DFT results

orthorhombic Cr2Zr in Cmcm, orthorhombic, (001) slab, outermost layer Zr, subsurface Cr
functional: DFT-r2SCAN
WF: 3.90 eV

orthorhombic Cu2Y3 in Cmmm, orthorhombic, (010) slab, outermost layer Y, subsurface Cu
functional: DFT-r2SCAN
WF: 2.90 eV

Y2Co2Cu in Immm, (101) surface, ending in half a plane of Cu over Y
functional: DFT-r2SCAN
WF: 2.89 eV

monoclinic Sn2Au3Sb2 in C2/m, monoclinic, (001) slab, outermost layer Sb, subsurface Au
functional: r2SCAN+rVV10
WF: 4.66 eV

bcc V, (211) slab, outermost layer half a layer of V, subsurface V
functional: DFT-r2SCAN
WF: 4.21 eV
experiment: V (Im-3m): work function 4.12 eV (thermionic)

cubic PdLi2Sb in F-43m, cubic, (100) slab, outermost layer half a layer of LiPd, subsurface LiSb
functional: DFT-r2SCAN
WF: 3.52 eV

tetragonal ZnErAsO in P4/nmm, tetragonal, (001) slab, outermost layer half a layer of Zn, subsurface As
functional: DFT-r2SCAN
WF: 4.73 eV

orthorhombic Zn3Y in Pnma, orthorhombic, (100) slab, outermost layer half a layer of Zn, subsurface YZn
functional: DFT-r2SCAN
WF: 3.51 eV

Mn4Al13Si4 in F-43m, (110) surface, ending in MnAl4 over Si
functional: DFT-r2SCAN
WF: 4.20 eV

CoNb3S6 in P6322, (10-11) surface, ending in S over Nb, S, S, Nb, S, S, Nb, S and Co
functional: DFT-r2SCAN
WF: 4.54 eV

Sr6Al7O16 in I-43d, (110) surface, ending in half a plane of O over Sr2Al, 2 O, Sr, AlO, SrO2, O, Al, Al2O4, Al, O, SrO2, AlO, Sr, 2 O, Sr2Al, 2 O and Sr
functional: DFT-r2SCAN
WF: 2.73 eV

L21 GaHfCo2, (110) slab, outermost layer GaHfCo2, subsurface GaHfCo2
functional: DFT-r2SCAN
WF: 4.29 eV

CaMnSb2 in P4/nmm, (001) surface, ending in 2 Sb over Ca
functional: r2SCAN+rVV10
WF: 5.17 eV

cubic RuMn2Si in F-43m, cubic, (111) slab, outermost layer half a layer of Mn, subsurface Si
functional: DFT-r2SCAN
WF: 3.71 eV

CaPtSi3 in I4mm, (101) surface, ending in Si over Si and Pt
functional: DFT-r2SCAN
WF: 4.73 eV

triclinic Nb3S5 in P1, triclinic, (100) slab, outermost layer NbS, subsurface S and NbS
functional: DFT-r2SCAN
WF: 4.95 eV

orthorhombic Ga3PdRu2 in Cmmm, orthorhombic, (010) slab, outermost layer Ga, subsurface Ru
functional: DFT-r2SCAN
WF: 4.74 eV

Ba6O5F in C2/m, (001) surface, ending in half a plane of Ba over O2F
functional: DFT-r2SCAN
WF: 2.65 eV

trigonal PtBaTeO6 in P312, trigonal, (11-22) slab, outermost layer O, subsurface 2 O
functional: DFT-r2SCAN
WF: 5.97 eV

hexagonal Au4PdSr in P-6m2, hexagonal, (10-11) slab, outermost layer half a layer of Pd, subsurface SrAu2
functional: DFT-r2SCAN
WF: 3.64 eV

hexagonal Nb3RuS6 in P6322, hexagonal, (0001) slab, outermost layer 3 S, subsurface 3 Nb
functional: DFT-r2SCAN
WF: 6.23 eV

rhombohedral In2Li3 in R-3m, rhombohedral, (0001) slab, outermost layer Li, subsurface Li and In
functional: DFT-r2SCAN
WF: 2.88 eV

tetragonal Ni2YbGe2 in I4/mmm, tetragonal, (101) slab, outermost layer Yb, subsurface Ni
functional: DFT-r2SCAN
WF: 2.58 eV

orthorhombic Ni4La3Si4 in Immm, orthorhombic, (114) slab, outermost layer Si, subsurface Si and LaNi
functional: DFT-r2SCAN
WF: 3.34 eV